Computed values

Task: estimate the r²SCAN result for the (10$\bar{1}$4) facet of ZnCa$_2$Ge$_3$ [P6$_3$/mmc].
Answer: E$_{surf}$ 0.80 J/m2

Q: What does r²SCAN give for the (11$\bar{2}$0) facet of C14 Co$_2$Mg [P6$_3$/mmc]?
A: The E$_{surf}$ is 1.72 J/m2.

Q: What does r²SCAN give for the (102) surface of CoPdSn4 [P4/mmm]?
A: The E$_{surf}$ is 0.82 J/m2.

Task: estimate the r²SCAN result for the (100) facet of AlNi$_4$La$_2$Si$_3$ [P$\bar{4}$m2] (ISPIN = 1).
Answer: E$_{surf}$ 1.47 J/m2

Task: estimate the r²SCAN result for the (010) facet of Ga$_3$NiHf$_2$ [Cm] (ISPIN = 1).
Answer: E$_{surf}$ 1.81 J/m2

Q: What does r²SCAN give for the (20$\bar{1}$) facet of AgBa$_6$O$_2$ [C2/m]?
A: The E$_{surf}$ is 0.28 J/m2.

Q: What does r2SCAN+rVV10 give for the (102) facet of defect chalcopyrite Al$_2$HgS$_4$?
A: The E$_{surf}$ is 0.76 J/m2.

Q: What does r²SCAN give for the (001) facet of TaGaBr$_8$ [Cmcm]?
A: The E$_{surf}$ is 0.04 J/m2.

Q: What does r2SCAN+rVV10 give for the (112) facet of In$_2$Rh$_2$Th [Cmc2$_1$]?
A: The E$_{surf}$ is 1.34 J/m2.

Task: estimate the r²SCAN result for the (0001) facet of InCd$_3$Au$_2$ [P3m1].
Answer: E$_{surf}$ 0.44 J/m2

Task: estimate the r²SCAN result for the (11-23) surface of Sc3GaO6 [R-3].
Answer: E$_{surf}$ 1.45 J/m2

Task: estimate the r²SCAN result for the (301) facet of Ga$_2$Mg$_4$Nd [P4$_2$/mnm].
Answer: E$_{surf}$ 0.92 J/m2

Task: estimate the r2SCAN+rVV10 result for the (0001) facet of 2H-NbLiSe$_2$ [P6$_3$/mmc].
Answer: E$_{surf}$ 0.71 J/m2

Task: estimate the r²SCAN result for the (10$\bar{1}$0) facet of PtK$_2$C$_2$ [P$\bar{3}$m1].
Answer: E$_{surf}$ 0.28 J/m2

Task: estimate the r²SCAN result for the (110) surface of Nd2Pt2O7 [Fd-3m] (remark: may be polar).
Answer: E$_{surf}$ 1.69 J/m2

Task: estimate the r2SCAN+rVV10 result for the (201) facet of ordered MgSnAs$_{0.5}$P$_{1.5}$ [C2].
Answer: E$_{surf}$ 0.93 J/m2

Task: estimate the r²SCAN result for the (10-10) surface of ScAlCO [P63mc].
Answer: E$_{surf}$ 1.62 J/m2

Q: What does r²SCAN give for the (010) facet of SnBaO$_2$ [P2$_1$/c]?
A: The E$_{surf}$ is 0.25 J/m2.

Task: estimate the r2SCAN+rVV10 result for the (010) facet of MgBa$_2$As$_2$ [Ibam].
Answer: E$_{surf}$ 0.52 J/m2

Task: estimate the r²SCAN result for the (10$\bar{1}$) facet of V$_2$Ho$_2$C$_3$ [C2/m].
Answer: E$_{surf}$ 2.02 J/m2

Task: estimate the r²SCAN result for the (111) surface of In2V2O7 [Fd-3m].
Answer: E$_{surf}$ 0.80 J/m2

Task: estimate the r²SCAN result for the (130) facet of ordered Cd$_{0.2}$Zn$_{0.8}$Se [I$\bar{4}$].
Answer: E$_{surf}$ 0.55 J/m2

Task: estimate the r²SCAN result for the (2-10) surface of Sc4Hf3O12 [P-1].
Answer: E$_{surf}$ 1.24 J/m2

Q: What does r²SCAN give for the (201) facet of GaFeMn [Pnma]?
A: The E$_{surf}$ is 1.69 J/m2.